Computed values

r2SCAN with semicore states run on amorphous InGaZnO4 quenched at 3 K/ps, Zn atom (bonded to 4 O at 1.90 to 2.10 Å), quenched structure 3, no defects (remark: such values missed their lab check; a learned potential made the glass) finished: C_Q (e²qQ/h) of ⁶⁷Zn = 24.4 MHz